[r²SCAN50] ordered MgSe₀.₅Te₀.₅ (P4/mmm): calculated band gap = 3.67 eV
[TM] nickel disilicide (Cmce): formation energy = -0.44 eV per atom [measured: NiSi2 (Fm-3m): formation enthalpy -86.5 kJ/mol (298 K)]
[PBEsol] TiHf₂NbC₂ (Pm): calculated band gap = 0.00 eV
[HSE06] Mg3BN3 (P63/mmc), -0.75% biaxial strain in the (0001) plane (remark: without LO-TO splitting): highest zone-center phonon frequency = 1880 cm⁻¹
[HSE06+D3(BJ)] ZrTiTe4 (P2/m): lowest optical phonon at the zone centre (negative if imaginary) = 67.58 cm⁻¹
[r2SCAN] Hg7S6Se (R3m): density = 7.492 g/cm³, mean distance to the nearest neighbour = 2.572 Å, lattice constant a = 4.216 Å, lattice constant c = 72.38 Å, mean distance from the Hg site to its 4 nearest neighbours = 2.583 Å
[HSE06] BaCaAu₂Ag₂ (P3̄m1): volume = 26.5 Å³ per atom
[r²SCAN+rVV10] Zn₂PbSiSbP₃ (P1) (remark: doubtful: the gap is so narrow that the bands may be crossed or inverted): calculated smallest direct gap = 0.564 eV